Simulation summary

When Fe2Ir [P-3m1] (double counting: fixed, kelvin: 600) is calculated with PBEsol+DMFT at 600 K with a fixed double counting, paramagnetic, the paramagnet's gap by DMFT is 0.0 eV, the paramagnet's largest lasting local moment along one axis by DMFT is 2.5 μB and the largest instantaneous local moment along one axis by DMFT is 2.74 μB.

We ran PBEsol+DMFT at 600 K with a fixed double counting, paramagnetic on Li4Mn2P3 [Imm2] (double counting: fixed, kelvin: 600) and found that its paramagnet's gap by DMFT is 0.0 eV, its paramagnet's largest lasting local moment along one axis by DMFT is 3.7 μB and its largest instantaneous local moment along one axis by DMFT is 3.88 μB.

We ran PBEsol+DMFT at 1200 K, paramagnetic on Li₂CoSiO₄ (lithium cobalt silicate) [No. 82] (double counting: following, kelvin: 1200) and found that its paramagnet's gap by DMFT is 4.6 eV, its paramagnet's largest lasting local moment along one axis by DMFT is 2.9 μB and its largest instantaneous local moment along one axis by DMFT is 2.90 μB.

We ran PBEsol+DMFT at 600 K with a fixed double counting, paramagnetic on ZrVGe [No. 139] (double counting: fixed, kelvin: 600) and found that its paramagnet's gap by DMFT is 0.0 eV, its mass enhancement by DMFT is 1.2, its electronic heat capacity coefficient γ by DMFT, per formula unit is 5.3 mJ/(mol K²), its paramagnet's largest lasting local moment along one axis by DMFT is 0.3 μB and its largest instantaneous local moment along one axis by DMFT is 1.89 μB.